| crystal | functional | shortest distance to an Rh atom at the most stable adsorption site [Å] | height above the topmost atom of the clean surface at the most stable adsorption site [Å] | Bader charge at the most stable site [e] | size of the adatom's Hirshfeld spin moment at its lowest-energy binding site [μ_B] |
|---|---|---|---|---|---|
| single Ge atom adsorbed on Rh(110) | DFT (PBEsol) | 2.44 | 1.16 | 0.30 | 0.00 |